Calculated properties

At the r²SCAN level, Ag2SiF6 [C2/m] shows a 11 component of the elastic stiffness tensor in Voigt notation of 33.8 GPa, a 12 component of the elastic stiffness tensor in Voigt notation of 19.4 GPa, a 13 component of the elastic stiffness tensor in Voigt notation of 18.3 GPa, a 22 component of the elastic stiffness tensor in Voigt notation of 42.6 GPa, a 23 component of the elastic stiffness tensor in Voigt notation of 24.2 GPa and a 33 component of the elastic stiffness tensor in Voigt notation of 47.3 GPa.

At the r²SCAN level, La3Co [Pnma] shows a bulk modulus B of 31 GPa.

At the r²SCAN level, Mg15Mn [P-6m2] shows a Mn 3d partial density of states at the Fermi level per eV per Mn atom of 0.75.

At the r²SCAN level, Ca$_2$NiCu$_3$Sn$_4$ [P$\bar{4}$m2, tetragonal] shows a density of states at the Fermi level of 0.44 per eV per atom.

At the r2SCAN+rVV10 level, FrLi2At3 [Cmcm] shows a ⟨q$_{Bader}$⟩(Fr) of 0.83 e, a ⟨q$_{Bader}$⟩(Li) of 0.88 e and a ⟨q$_{Bader}$⟩(At) of -0.86 e.

According to r²SCAN, Ra$_2$BiNbO$_6$ [R$\bar{3}$, rhombohedral] has a dE_g/dP of -25.1 meV/GPa, a theoretical change in band gap per unit volumetric strain of 3.33 eV, a theoretical a$_V$ (lowest direct gap) of 3.29 eV and a K of 133 GPa.

At the r2SCAN+rVV10 shifted to the HSE06 gap level, C$_{22}$H$_{14}$Cl$_2$F$_4$N$_6$O$_2$Zn [C2, monoclinic] shows a long-wavelength refractive index of 1.81, an optical dielectric constant of 3.27, a n(589 nm) of 1.88, an optical birefringence (λ → ∞) of 0.234, a birefringence value (Δn) at λ = 589 nm of 0.258 and an Abbe no. of 14.

At the r²SCAN level, Mg$_2$PtAu$_6$ [C2/m, monoclinic] shows a 11 component of the elastic stiffness tensor in Voigt notation of 174 GPa, a 12 component of the elastic stiffness tensor in Voigt notation of 126 GPa, a 13 component of the elastic stiffness tensor in Voigt notation of 114 GPa, a 22 component of the elastic stiffness tensor in Voigt notation of 162 GPa, a 23 component of the elastic stiffness tensor in Voigt notation of 120 GPa and a 33 component of the elastic stiffness tensor in Voigt notation of 176 GPa.